Simulation summary

| crystal | space group | system | functional | ionization energy [eV] |
|---|---|---|---|---|
| ordered PbSe0.8Te0.2 | C2/m, monoclinic | (110) facet, film 8.2 angstroms in thickness | PBEsol | 4.69 |